DFT results

formula & symmetry & system & theory & remark & result \\
\hline
Al$_2$Ru$_2$LaB & No. 123 & Cu substitutional on Ru ($\mathrm{Cu_{Ru}}$), 1 in every 8 substituted & GGA-PBE & - & lattice constant a 4.219 Å; lattice constant c 5.690 Å; mean distance from the doped site to its 2 nearest neighbours 2.095 Å; change in volume per atom -0.126 % \\
In$_2$Sc$_2$YN$_5$ & No. 71 & - & GGA-PBEsol & - & formation energy -1.11 eV/atom \\
Mo$_2$W$_2$Ta & No. 42 & - & GGA-PBE & - & lattice constant a 3.195 Å; lattice constant b 4.541 Å; lattice constant c 22.56 Å; density 15.03 g/cm³; mean distance to the nearest neighbour 2.740 Å; shortest distance between two atoms 2.720 Å \\
ordered In$_{0.25}$Ga$_{0.75}$Se$_{0.5}$S$_{0.5}$ & No. 6 & - & HSE06@PBE & - & calculated band gap 1.71 eV \\
Ta2V & I4/mmm & (110) surface, 6.7 Å film & GGA-PBE & - & work function 4.90 eV \\
Ag$_{10}$SbPS$_8$ & No. 8 & - & GGA-PBEsol & - & formation energy -0.09 eV/atom \\
ordered W$_{0.25}$Mo$_{0.75}$S$_{1.25}$Se$_{0.75}$ & No. 8 & Sb substitutional on Mo ($\mathrm{Sb_{Mo}}$) (site 1 of 3), 1 in every 6 substituted & PBE+D3(BJ) & - & substitution energy 5.23 eV \\
RhRu$_5$ & No. 25 & Pt substitutional on Ru ($\mathrm{Pt_{Ru}}$) (site 4 of 7), 5% Pt doping & GGA-PBE & - & density of states within about 0.4 eV of the Fermi level 0.938 states/eV per atom \\
SiGe$_2$S$_6$ & No. 5 & - & GGA-PBEsol & - & hole mass (harmonic mean over directions) 0.953 m_e; energy of mixing from SiS2 and GeS2 in the P3221 structure -1.650 meV/atom \\
MoRuSi & F-43m & (110) surface, 10.2 Å film & r²SCAN+rVV10 & - & density of states within about 0.2 eV of the Fermi level 0.556 states/eV per atom \\
SnZrHf$_2$O$_8$ & No. 47 & - & SevenNet-0 (machine-learned potential) & - & volume 12.8 Å³/atom \\
Fe6Co6PtNi & P4mm & Ru substituting for Co (site 4 of 6), 16.7% Ru & r²SCAN & - & density of states within about 0.4 eV of the Fermi level 0.643 states/eV per atom; spin polarisation near the Fermi level -30.62 %; net spin moment of the cell 28.34 μB; largest spin moment on one atom 3.106 μB \\
MgSr$_2$B$_2$O$_6$(100) slab & No. 12 & 3.9 Å thick film & GGA-PBEsol & - & electron affinity 1.42 eV \\
Ta$_3$N$_5$(001) slab & No. 63 & 5.2 Å thick film & PBE0@PBE & - & electron affinity 3.71 eV \\
zinc-blende InN(110) slab & - & 5.3 Å thick film & GGA-PBEsol & - & surface energy 1.50 J/m2 \\
GeSi2 & P3m1 & neutral Ge vacancy (next to 4 Si), 36-atom cell, Ge-rich & r²SCAN & doubtful: it includes the strain energy of another functional's geometry & formation energy 2.31 eV \\